Computed values

Experimentally, unstrained Cr2N (P-31m) has a band gap of 0 eV (metallic, no gap).
Q: What does LAK give for beta-dichromium nitride (uniaxial [1-100] strain of +2%)?
A: The theoretical band gap is 0.00 eV.

Q: What does GW (G0W0 from PBEsol) give for Cs2PdHgBr6 [I4/mmm] (-2% uniaxial strain along [100])?
A: The theoretical band gap is 2.22 eV.

Task: estimate the LDA result for orthorhombic aluminum antimonate [Cmcm].
Answer: theoretical band gap 1.47 eV

Task: estimate the PBEsol result for orthorhombic Zn3Cu2PdSc2Hf [Amm2] ((001) biaxial strain, ε = -1.5%).
Answer: theoretical band gap 0.00 eV